r²SCAN with HSE06 band edges gives Sc on SiGe(001) an electron barrier of 0.252 eV and a hole barrier of 0.782 eV.

r²SCAN+rVV10 gives Ni₃C(011̄2)/Ag₂BaS₂(0001) a shortest distance across of 2.27 Å and an interface dipole of 0.934 eV.

r²SCAN+rVV10 gives Al(100)/YZn(100) a work of separation of 2.38 J/m², a shortest distance across of 2.87 Å and a contact potential of 1.10 eV.

r²SCAN+rVV10 with HSE06 band edges predicts that Cmcm BaPd(111) on Pnma TlAgTe(100) (remark: this method failed a lab check: a barrier's change between two metals on one substrate) has an electron barrier of -0.0276 eV and a hole barrier of 0.907 eV.

r²SCAN+rVV10 with HSE06 band edges gives MgO(100) deposited on tetragonal PbTiO₃(210) a valence offset (film less substrate) of -1.25 eV and a conduction offset (film less substrate) of 2.59 eV.

r²SCAN+rVV10 predicts that Au(001) on Nb2O5(100) (B-type pentoxide structure) has a spacing of 2.39 Å.

r²SCAN+rVV10 with HSE06 band edges gives AgAlTe₂(101) deposited on BaMg₂P₂(0001) a valence offset (film less substrate) of -0.0222 eV and a conduction offset (film less substrate) of 0.183 eV.

r²SCAN with HSE06 band edges gives Dy on a CdTe(001) substrate (remark: this method failed a lab check: a barrier's change between two contacts on one III–V crystal; this method failed a lab check: a barrier's change between two nitrides or other such compounds on Si or Ge; 4f levels left out) an electron barrier of -0.149 eV and a hole barrier of 1.39 eV.